Computed values

formula; symmetry; case; functional; remark; E(ε) − E(0) [meV per atom]; average in-plane normal stress (+ tensile, − compressive) [GPa]
GaMn5; Cmmm, No. 65; +1% biaxial strain in the (001) plane, other dimensions held; MACE-MPA-0 (machine-learned potential); doubtful: it relaxed to a cell whose proportions differ from the given one's by over 8%; 2.598; 3.418